Calculated properties

Task: estimate the r²SCAN result for Be₂SiO₄ in No. 122 (temperature: 300).
Answer: κL along c at 300 K (r2SCAN-BTE) 84.59 W/(m K) and r2SCAN lattice thermal conductivity to linear CTE ratio κL/α at 300 K 22.44 MW/m

Task: estimate the r²SCAN result for LuAlGeO5 in Pbam (temperature: 300).
Answer: κL along c at 300 K (r2SCAN-BTE) 8.52 W/(m K)